Compound; Symmetry; Case; Functional; Remark; Result
Th2S2SeH2; R-3m, no. 166; atomically thin sheet, 1-layer slab; HSEsol; -; calculated energy gap 3.6 eV
Hf2ZnC; P21/m, no. 11; neutral missing carbon atom, 32-atom simulation cell, with respect to the elemental phases; MACE-MPA-0 (machine-learned potential); -; defect formation enthalpy ΔHf 2.6 eV
In2VO5; Cmcm, no. 63; (001) slab, 5.1 Å thick layer; hybrid DFT (HSE06); -; magnetic moment 0.1 μB per atom
Pd8AgGa2; C2/m, no. 12; -; DFT-PBEsol; -; frequency of the lowest Γ-point optical mode (negative values denote imaginary frequencies) 80.89 cm^-1
Pd8Cu; I4/mmm; (110) surface, 17.3 Å film; hybrid DFT (HSE06); -; work function 5.1 eV
ZrICl; C2/m, no. 12; atomically thin sheet, 1-layer slab; rVV10; -; conduction band minimum below the vacuum level 3.6 eV
HfMoO4; Cmmm; (100) surface, 13.4 Å film; DFT (r2SCAN); -; "average nearest-neighbor distance 1.980 Å; z_max − z_min of the slab's atomic positions 12.83 Å; shortest interatomic distance 1.887 Å"
MgYCu2; Fm-3m; -; DFT-PBEsol; doubtful: the k-mesh, or the interpolation on it, may be too coarse; electronic DOS in a window of about ±0.4 eV centered on the Fermi energy 0.676 states/eV per atom